P at the Σ3(110) twist GB in bcc Mo, solute in place of Mo, solute density per area 1.19 nm⁻²
functional: r2SCAN + Landauer transport
remark: this method missed its lab check on pure metals' clean boundaries; may not be converged
impurity-induced excess boundary resistance (resistance × area): 0.179 fΩ m²
RA product: 0.939 fΩ m²
mean reflection coefficient for electrons: 52.1 %
Landauer G/A: 0.5546 ×10¹⁵ S/m²

amorphous SiO2 with 4.1 OH per nm², reaction O-[C8H11O2Si]* + MoCl5 → O-MoCl4* + [C8H11O2Si]Cl at a full inhibitor layer of trimethoxy(phenyl)silane (bound by SiPh(OMe)3 + H* → SiC8H11O2* + CH4O; 2.1 per nm²), 1.45 nm² cell
functional: rev-vdW-DF2//r2SCAN+rVV10
remark: not checked against measurements; an unconfirmed saddle; one patch of a glass that a learned potential made; the slab has a lower form
saddle-point energy relative to the isolated reactants: 1.58 eV
activation energy from the adsorbed state: 2.15 eV

bixbyite In2O3 (Ia-3), La on In's site, C2-symmetric In site, neutral
functional: HSE06 (partly with r2SCAN force constants) + T-matrix and Boltzmann transport
remark: the same calculation in r2SCAN missed its lab check
number density of defects degrading the 300 K lattice thermal conductivity by 10%: 9.9e+19 per cm³

an α-In2Se3-type monolayer of Ga2Se3, in a form with sixfold metals and the middle anion centred (AbCaB), on its own relaxed lattice
functional: DFT-PBEsol
remark: not checked against measurements
energy relative to the polar phase: 301.55 meV per 5-atom cell

hexagonal YPdAl (P-62m), relaxed using the r2SCAN functional
functional: DFT-r2SCAN
ρλ along the a axis at constant λ: 19.0 ×10⁻¹⁶ Ω m²
resistivity–mean free path product for transport along c, constant-λ approximation: 8.10 ×10⁻¹⁶ Ω m²
constant-mean-free-path ρλ (harmonic mean over the three principal axes): 13.1 ×10⁻¹⁶ Ω m²

clean InP(001) with the (2×4) mixed-dimer reconstruction, reaction Al(CH3)3(g) → Al(CH3)2* + CH3* (dissociative adsorption; Al(CH3)2 goes to the P atom and CH3 to the In atom) at the two atoms of one dimer (bare In and bare P), 2.77 nm² slab cell
functional: HSE06-D3(BJ)//r2SCAN+rVV10
remark: r2SCAN+rVV10 missed its lab check on barriers
activation barrier relative to the adsorbed state: 0.07 eV
energy of the transition state above the separated reactants: -1.19 eV
reverse reaction barrier: 0.01 eV

bare Cu(111), reaction Hf(NEtMe)4 → Hf(NEtMe)3* + NEtMe* (Hf(NEtMe)4 = tetrakis(ethylmethylamido)hafnium) at a full inhibitor layer of pyridine (bound by pyridine → C5H4N* + ½ H2; 4.7 per nm²), 1.48 nm² cell, gas at 10 Pa
functional: transition-state theory on rev-vdW-DF2//r2SCAN+rVV10
remark: not checked against measurements; a surface atom is drawn up, over an unknown barrier; from a constrained structure, not a true saddle; the final products' energy is unknown; with estimated vibrations
common logarithm of the net per-site reaction rate in s⁻¹ at 150 °C, competition from other reactions ignored: -40.3
common logarithm of the net per-site reaction rate in s⁻¹ at 250 °C, competition from other reactions ignored: -33.7
common logarithm of the net per-site reaction rate in s⁻¹ at 350 °C, competition from other reactions ignored: -29.2

amorphous In-Ga-Zn oxide (In:Ga:Zn = 1:3:6), O atom (neighbours Ga at 1.86 Å (which has 4 O), Ga at 1.86 Å (4 O), Zn at 2.06 Å (4 O); 2.3 Å from the defect) at an O vacancy (charge +2; the missing O was bonded to 1 In, 1 Ga and 1 Zn; nearest metals Ga at 2.3 Å, Zn at 2.4 Å, In at 2.5 Å, Ga at 2.7 Å and Zn at 3.2 Å)
functional: LAK on r2SCAN geometries
remark: such values missed their lab check; a learned potential made the glass
¹⁷O quadrupole coupling C_Q (eQV_zz/h): -3.75 MHz
EFG asymmetry parameter η: 0.64

diamond cubic Si (Fd-3m), interstitial Mn, in its lowest form at each charge
functional: DFT-HSE06
relaxation volume ΔV_rel of the +1 charge state, Fermi energy at the valence band edge: 7.3 Å³
ΔV_rel (q = +1, E_F = E_C): 4.4 Å³
strain derivative of the defect formation energy, dE_f/dε, for biaxial tension in the (001) plane, q = +1, E_F at the VBM: -56 meV/%
rate of change of the formation energy with uniaxial-stress tensile strain along [110], q = +1, Fermi energy at the valence band edge, lowest value over orientations: -29 meV/%
max. dE_f/dε over orientations (uniaxial stress ∥ [110], tensile ε > 0, q = +1, E_F = E_VBM): -23 meV/%

non-polar orthorhombic (Pbcn) Hf0.5Zr0.5O2 with Nb on 6.25% of the cation sites and N on 3.12% of the anion sites, stress-free, one quasi-random Hf15Zr15Nb2O62N2 cell
functional: DFT-r2SCAN
remark: not checked against measurements
computed energy band gap (counting any defect levels): 3.8 eV

gaseous RuI2(CO)3, name: tricarbonyldiiodoruthenium
functional: PBE0-D3(BJ)//ωB97X-D3(BJ)
remark: not checked against measurements; includes a large, rough spin-orbit shift
vertical ionization potential: 8.30 eV

4H-carborundum (P63mc), nitrogen in an interstitial position neighboring nitrogen in an interstitial position, 4H polytype, 0 charge state, C site with 4 Si neighbors at 1.89 Å
functional: DFT-r2SCAN
remark: such values missed their lab check; the frozen core may make Si's shifts 10 to 20% too large
initial-state shift in Si 2p core-electron binding energy (ΔCEBE) from its perfect-crystal value, for a single atom 1.3 Å from the defect center: -0.43 eV
initial-state shift in Si 2p core-electron binding energy (ΔCEBE) from its perfect-crystal value, for a single atom 2.3 Å from the defect center: -0.36 eV
initial-state shift in Si 2p core-electron binding energy (ΔCEBE) from its perfect-crystal value, for a single atom 2.6 Å from the defect center: -0.34 eV
initial-state shift in Si 2p core-electron binding energy (ΔCEBE) from its perfect-crystal value, for a single atom 2.7 Å from the defect center: -0.25 eV
initial-state shift in Si 2p core-electron binding energy (ΔCEBE) from its perfect-crystal value, for a single atom 2.8 Å from the defect center: 0.23 eV
initial-state shift in Si 2p core-electron binding energy (ΔCEBE) from its perfect-crystal value, for a single atom 3.1 Å from the defect center: -0.19 eV